DFT results

free-standing HfO₂ slab (parent phase: tetragonal P42/nmc, orientation: (100), cation layers: 8), indexed on a 3.6 × 3.6 × 5.2 Å cell, at -3% biaxial strain, bare by LDA on r²SCAN+rVV10 geometries (remark: not checked against measurements) → E_rel of the parent bulk at equal strain (ref. unstrained bulk m-phase, P21/c) 136.6 meV per cation